DFT results

With PBEsol on HSE06 geometries, we obtain for Y-site Fe (Fe_{Y}) in cubic yttrium(III) oxide (space group #206) (charge +1, spin 2, on the Y site with 6 O at a mean 2.28 Å, about Ci symmetry, nucleus: Y with 6 O at 2.25 to 2.43 Å, 3.48 Å from the atom with the most spin, mean of 2 alike) a Voronoi spin population of the atom of 0.005 electrons.

Calculations on Cu on B's site in BN (space group F-43m) (charge -1, 1 unpaired electron, no free-carrier scattering, 1e20 defects/cm³) with r2SCAN + T-matrix and Boltzmann transport (remark: this method missed its lab check on dopants that give free carriers; leaves out scattering by the defect's spin or reorientation; rough, as its electronic state depends on the k-points; the force constants are rough) yield a lattice thermal conductivity at 300 K with defect scattering from the mass difference only of 366 W/(m·K).